Computed values

r2SCAN meta-GGA predicts that Mn2SeS (space group R3m) has an enthalpy of formation of -1.02 eV/atom.

r2SCAN meta-GGA gives GdIr₄B (space group P6/mmm, No. 191) an enthalpy of formation of -0.52 eV/atom.

r2SCAN meta-GGA gives Cu₇O₈ (space group Fmmm, No. 69) an enthalpy of formation of -0.68 eV/atom.

r2SCAN meta-GGA gives K2PtAs2 (space group Pbca) an enthalpy of formation of -0.56 eV/atom.

r2SCAN meta-GGA gives SrCo₅P₃ (space group Cmcm, No. 63) an enthalpy of formation of -0.60 eV/atom.

r2SCAN meta-GGA gives RbAu₄Ge₄ (space group I4/m, No. 87) an enthalpy of formation of -0.02 eV/atom.

DFT (PBEsol) gives Cr2Ru2Ge (space group R-3m) an enthalpy of formation of -0.13 eV/atom.

PBE+U gives Mg₃CoO₄ (space group Pm-3m, No. 221) an enthalpy of formation of -2.51 eV/atom.